Calculated properties

With HSE06+D3(BJ)//r2SCAN+rVV10, we obtain for Al_4 supported on non-terminated Si(100) with a p(2×2) buckled-dimer structure (not reacted with the substrate) (remark: the same calculation in r2SCAN+rVV10 missed its lab check; the flat form isn't level) an energy of the heaped or upright form less the flat-lying form of 1.67 eV.

With PBEsol (partly with r2SCAN force constants) + T-matrix and Boltzmann transport, we obtain for niobium at the carbon position (NbC) in 4H-silicon carbide (4H structure, niobium relaxes away from the quasi-cubic carbon site, net charge +1, 1 × 10^20 defects/cm^3, ignoring scattering by free carriers, mean over all directions) (remark: the same calculation in r2SCAN missed its lab check on dopants that give free carriers; the defect's scattering is probably a little low; from a small supercell, whose images affect the defect strongly) a reduction in lattice thermal conductivity at 300 K of 71 % and a 300 K thermal resistivity rise due to defects of 5.7 m K/kW.

Calculations on orthorhombic B₆C (space group Cmcm) with RPBE//rev-vdW-DF2 (remark: not checked against measurements) yield a free energy of formation at 200 °C from harmonic phonons of -0.039 eV atom⁻¹, a free energy of formation at 300 °C from harmonic phonons of -0.039 eV atom⁻¹ and a free energy of formation at 400 °C from harmonic phonons of -0.039 eV atom⁻¹.

With transition-state theory on rev-vdW-DF2//r2SCAN+rVV10, we obtain for pentakis(dimethylamido)tantalum adsorbed on bare (111) face of copper (cell footprint 0.88 nm²) (remark: this method missed its lab check on desorption; crowded by its periodic images) an Arrhenius activation energy of molecular desorption at 250 °C of 1.00 eV, a log10 of the rate coefficient for molecular desorption in s⁻¹ at 150 °C of 6.3, a log10 of the rate coefficient for molecular desorption in s⁻¹ at 250 °C of 8.6, a log10 of the rate coefficient for molecular desorption in s⁻¹ at 350 °C of 10.1 and a log10 of the rate coefficient for molecular desorption in s⁻¹ at 450 °C of 11.2.

Calculations on an O atom (in O2; bonded to O, and to C of the surface) of reacted O2 (turned into CH3O2 (with CH3 from the slab, on Si)) on amorphous SiO2 with 4.1 Si-CH3 per nm² (coverage 0.69 per nm²) with HSE06 ΔSCF on r2SCAN+rVV10 geometries (remark: not checked against measurements; one small patch, and a learned potential made the glass; other products may be lower; less sure, as electrons probably drifted into a level that the hole pulls down) yield an O 1s BE shift from O with 2 bonded H neighbors in H₂O vapor of -0.57 eV.

Calculations on a Ga atom (bonded to 5 O; 3.46 Å from the defect) at interstitial H (charge -1; as a hydroxyl; nearest metals Ga at 2.3 Å, Zn at 2.8 Å, Ga at 3.0 Å, Ga at 3.1 Å and Ga at 3.1 Å) in amorphous Ga-Zn oxide (Ga:Zn = 5:1) with r²SCAN (remark: not checked against measurements; a learned potential made the glass; metals trap two of the electrons, and in HSE06 such forms are almost never as stable as charge +1; without the cell's charged background, about 0.2 eV higher per unit of positive charge; with the core hole its sign may differ) yield a ΔEB(Ga 1s, initial state) with respect to the pristine-film Ga average of -0.13 eV and a Ga 1s binding energy shift in the initial-state approximation, relative to the same atom without the defect of -0.11 eV.

With PBE0-D3(BJ)//ωB97X-D3(BJ), we obtain for the gas-phase ion-pair formation e⁻ + HfCl4(NHMe2) → HfCl4⁻ + HNMe2⁺ + e⁻ (remark: not checked against measurements) a thermochemical threshold at 0 K of 8.01 eV.

With ωB97M-V/C-PCM//B3LYP-D4, we obtain for the aqueous reaction HF + Si(OH)2(NH2)2 → NH3 + SiF(OH)2(NH2) (undissociated molecules at 1 mol/L in pure water, no explicit solvent) (remark: checked against only a few measurements) a ΔG of reaction (25 °C) of -88.7 kJ mol⁻¹.

With r2SCAN+rVV10+SOC, we obtain for Si on S's site in free-standing monolayer 1T-SnS2 (remark: the same atoms are lower as another defect; such values missed their lab check) a (+/2+) CTL above the VBM of 0.70 eV, a (+/2+) CTL below the CBM of 1.25 eV and a CTL (+2/+1) w.r.t. vacuum of -6.41 eV.

Calculations on rhenium at the cobalt position (ReCo) in CaF2-type cobalt disilicide with r²SCAN (remark: not checked against measurements) yield a V_rel of 9.5 Å3, a lower bound over defect orientations of the formation energy change per unit tensile biaxial strain in the (001) plane of -205 meV/%, a (dE_f/dε_∥)_max over orientations, (001) biaxial strain, tension positive of -37 meV/%, a rate of change of the formation energy with uniaxial-stress tensile strain along [100], lowest value over orientations of -64 meV/% and a highest slope of formation energy vs. tensile strain among defect orientations, uniaxial stress along [100] of 41 meV/%.

With transition-state theory on HSE06-D3(BJ)//r2SCAN+rVV10, we obtain for the reaction O-[C3H9Si]* + Hf(NMe2)4 → O-Hf(NMe2)3* + [C3H9Si]NMe2 (Hf(NMe2)4 = tetrakis(dimethylamido)hafnium) at a full inhibitor layer of methoxytrimethylsilane (bound by SiMe3(OMe) + H* → SiC3H9* + CH4O; 2.5 per nm²), less one molecule per cell, on amorphous HfO₂ with 6.7×10¹⁴ OH/cm² (in-plane cell area 1.19 nm², pressure of the gas 10 Pa) (remark: not checked against measurements; one patch of a glass that a learned potential made; with estimated vibrations) a decadic logarithm of the rate coefficient in s⁻¹ for reaction out of the adsorbed state at 250 °C of -8.5.

Calculations on a Zn atom (bonded to 4 O; 3.78 Å from the defect) at an O vacancy holding two H (charge +2; as one H on metal and a hydroxyl; the missing O was bonded to 2 Ga and 2 Zn; nearest metals Ga at 1.8 Å, Ga at 1.9 Å, Zn at 2.6 Å, Zn at 3.4 Å and Zn at 3.6 Å) in amorphous InGaZnO4 of low density (5.24 g/cm³) with HSE06 on r2SCAN geometries (remark: such values missed their lab check; a learned potential made the glass; includes a lasting rearrangement of the glass) yield a ⁶⁷Zn quadrupolar coupling constant C_Q of 20.8 MHz.

With B2GP-PLYP-D3(BJ)//ωB97X-D3(BJ), we obtain for gaseous NiO2 (name: nickel dioxide) (remark: not checked against measurements; a ground state's spin is unsure) an IE_v of 10.39 eV, a VEA of 3.95 eV and an AEA of 4.02 eV.

Calculations on the gas-phase reaction PMe3 + NH3 → PMe2(NH2) + CH4 with ωB97M(2)//PBE0-D3(BJ) (remark: not checked against measurements; the barrier from the reactants' complex may be much higher) yield a HTS − ΣH(separated reactants) at 298 K, one step of 290.0 kJ mol⁻¹.

Calculations on an In atom (with a share of the trapped electrons; neighbours O at 2.16, 2.18, 2.35, 2.46 and 2.47 Å; nearest metal In at 2.81 Å; 4.37 Å from the defect) at interstitial H (charge -1; as a hydroxyl; nearest metals Ga at 2.3 Å, In at 2.4 Å, Zn at 2.7 Å, In at 2.7 Å and Zn at 2.8 Å) in amorphous In-Ga-Zn oxide (In:Ga:Zn = 2:1:2) with HSE06 ΔSCF on r2SCAN geometries (remark: not checked against measurements; a learned potential made the glass; it may ionize in a larger cell; metals trap two of the electrons, and in HSE06 such forms are almost never as stable as charge +1; without the cell's charged background, about 0.2 eV higher per unit of positive charge) yield a XPS chemical shift ΔEb of the In 3d level relative to its mean in the defect-free film of -0.74 eV.

With r2SCAN-D4//rev-vdW-DF2, we obtain for gaseous Zr2(C8H13O3)2(OiPr)6 in the saturated vapor over solid Zr2(C8H13O3)2(OiPr)6 (C8H13O3 has SMILES CC([O-])=CC(=O)OC(C)(C)C) (crystalline molecular solid, P1̄ symmetry, primitive-cell Z = 2) (remark: the same calculation in rev-vdW-DF2 missed its lab check on differences between like compounds; melting and decomposition are ignored; this method overstates metal-organics' vapor pressures, on average over tenfold; a very soft mode may overstate the entropy and pressure) a mole fraction at the temperature giving a vapor pressure of 1 Torr of 0.91.

Calculations on Ruddlesden-Popper-type Sr₃Ti₂O₇ with zirconium substituting for 2 of the titanium atoms in 2 formula units (most stable ordering identified (P21/m), optimized at zero stress) with DD-PBE0 on r2SCAN+rVV10 geometries (remark: not checked against measurements; its symmetry isn't settled) yield a calculated VBM–CBM gap of 4.56 eV.

With ωB97M-V//ωB97X-D3(BJ), we obtain for H⁻ formation from gas-phase InHI₂⁻ by neutral loss of InI₂ (remark: not checked against measurements) an energy change on dissociation at 0 K of 3.82 eV.

With rev-vdW-DF2, we obtain for atomic Cl overlayer on the Si-terminated (112) plane of WSi₂ with tetragonal crystal structure (1.24 nm² of surface per periodic cell) (remark: not checked against measurements; the surface itself rearranges; lies above a mixture of thinner and denser layers in rev-vdW-DF2; may be far too high, as forms that rebuild the surface were set aside) an average formation energy per adsorbed species at 11.3 per square nanometre, relative to Cl₂ in the gas phase of -1.60 eV.

With GGA-PBEsol, we obtain for the Σ = 29 [001] (730) symmetrical tilt boundary of f.c.c. aluminum (remark: the same calculation in r2SCAN missed its lab check) an EGB of 0.613 J m⁻².

With r2SCAN+rVV10, we obtain for one HCl molecule in a-C:H with 36 at.% H (modeled as C₉₆H₅₄) (at rest in the lowest-energy site of one cell, centered 2.36 Å from the nearest atom of the pristine glass, shortest H–H contact 2.07 Å) (remark: the glass is a bond-switching model; for the intact gas, which may also react with the glass) a maximum guest harmonic frequency in the frozen-host approximation of 2650 1/cm, a 2nd highest harmonic frequency of the guest (host atoms fixed) of 490 1/cm, a 3rd highest harmonic frequency of the guest (host atoms fixed) of 350 1/cm, a 4th highest guest harmonic frequency in the frozen-host approximation of 210 1/cm, a 5th highest guest harmonic frequency in the frozen-host approximation of 140 1/cm and a 6th highest guest harmonic frequency in the frozen-host approximation of 90 1/cm.

With RPBE, we obtain for a Ge dangling bond (backed by two Si and one Ge) near the interface of SiO2 on relaxed Si0.5Ge0.5(001) (0.5 Å into the Si0.5Ge0.5 from interface 2, total charge 0, reaction: Ge• + H2 → Ge-H + H) (remark: one path at one site in one model; the released atom ends up bonded, not free; the same calculation in HSE06 missed its lab check) an energy at the top of the minimum-energy path relative to the unreacted neutral dangling bond and isolated H₂ of 1.20 eV, a FS energy referenced to the separated reactants, neutral dangling bond and gas-phase H₂ of 0.45 eV and an energy of the separated products relative to the separated reactants of 1.50 eV.

Calculations on the open step along [1-100] on the (0001) surface of Co (space group P63/mmc) (unreconstructed, one layer high, from the vicinal (11-24) surface with terraces 2.5 Å wide, mean of two alternating steps) with r2SCAN+rVV10 on rescaled PBEsol geometries (remark: this method missed its lab check) yield a ledge formation energy per edge repeat unit of 857 meV and a ledge energy per unit length of 200.7 meV/Å.

With r2SCAN + T-matrix, we obtain for antimony at the aluminum position (SbAl) in wurtzite aluminum nitride (defect charge of +2) (remark: not checked against measurements; the defect's scattering is probably a little low; a weak resonance can come from the cell's size) a frequency of resonant phonon scattering of 4.2 THz.

Calculations on an O atom (bonded to 4 In at 2.02 to 2.39 Å) in amorphous In-Ga-Zn-O (In:Ga:Zn = 3:1:2) (defect-free quenched configuration #3) with HSE06 on r2SCAN geometries (remark: such values missed their lab check; a learned potential made the glass) yield an oxygen-17 quadrupolar coupling C_Q of 2.10 MHz.

With ωB97M-V//ωB97X-D3(BJ), we obtain for the gas-phase dissociative ionization e⁻ + Rh(O)H → RhO + H⁺ + 2 e⁻ (remark: not checked against measurements) a thermochemical threshold at 0 K of 15.90 eV.

Calculations on a surface Rh atom (bonded to 9 Rh, and to 2 C of the adsorbate; 0.2 Å above the adsorbate-free surface's top heavy atom; one of 2 alike) beside intact adsorbed thiophene on adsorbate-free Rh (111) facet (θ = 1.01 nm⁻²) with PBEsol ΔSCF on r2SCAN+rVV10 geometries (remark: its lab check passed, but had no case like this; at best metastable, as a reacted form is lower) yield an EB(Rh 3d5/2) (EF = 0, calibrated to one experimental line) of 307.22 eV and a Rh 3d5/2 binding energy shift relative to the substrate peak of 0.01 eV.

With optB88-vdW//r2SCAN+rVV10, we obtain for the reaction N-H* + MoCl5 → N-MoCl4* + HCl at a full inhibitor layer of benzoic acid (bound by PhCOOH + NH2* → C7H5O2* + NH3; 4.3 per nm²), less one molecule per cell, on amorphous Si₃N₄ film surface with NH₂ and NH site densities of 4.3 and 4.3 nm⁻², respectively (cell footprint 1.16 nm²) (remark: not checked against measurements; its edge-sharing tetrahedra may be unusually reactive; one patch of a glass that a learned potential made; the slab has a lower form) a ΔETS (vs. separated reactants) of 1.21 eV, a reaction barrier from the adsorbed state of 2.06 eV, a shift of the transition-state energy by the inhibitor, inhibited less uninhibited surface, each at its best site of 2.23 eV, a reaction energy to the adsorbed products, relative to the separated reactants of 0.70 eV and a ΔEr for non-interacting reactants going to non-interacting products of -0.08 eV.

With PBE0-D3(BJ)//ωB97X-D3(BJ), we obtain for the CoBr₂⁻ + Cl dissociation channel of electron attachment to an isolated CoClBr₂ molecule (remark: not checked against measurements) a thermochemical threshold at 0 K of -0.54 eV.

Calculations on an O vacancy holding one H (charge 0; as H on metal; the missing O was bonded to 3 Ga; nearest metals Ga at 1.7 Å, Ga at 2.0 Å, Ga at 2.2 Å, Ga at 3.0 Å and Ga at 3.4 Å) in Ga₂O₃ in the amorphous phase with HSE06 on r2SCAN geometries (remark: not checked against measurements; a learned potential made the glass; this form is never the stable one in HSE06) yield a root-mean-square width of the entire electron spin resonance spectrum arising from indium, gallium and hydrogen hyperfine interactions of 73.0 mT, a root-mean-square width of the entire electron spin resonance spectrum arising from indium, gallium and hydrogen hyperfine interactions (neglecting the nucleus that broadens it most) of 44.7 mT and a PR_spin (fraction of cell, ≈180 atoms) of 0.046.

Calculations on isolated Ta atom on a suspended pristine 1T-TiS₂ monolayer with rev-vdW-DF2 on r2SCAN+rVV10 geometries (remark: the same calculation in r2SCAN+rVV10 missed its lab check; a lower state that displaces an atom of the sheet isn't counted) yield a binding energy at the most stable site, relative to the free atom (positive = bound) of 7.63 eV.

With ωB97M-V//ωB97X-D3(BJ), we obtain for ion-pair production in the gas phase (e + AlCl₂(SH) → AlCl₂⁺ + SH⁻ + e) (remark: not checked against measurements) a thermochemical threshold at 0 K of 9.51 eV.